Computed values

With RPBE, we obtain for K3O(N3) [P4/mbm, tetragonal] (compare: mixture) a RPBE equilibrium volume of 23.77 Å³/atom and a RPBE formation energy of -0.400 eV per atom.
With DFT (r2SCAN), we obtain for Ta2V3Al [P63/mmc, hexagonal] a V/N of 15.0 Å³/atom.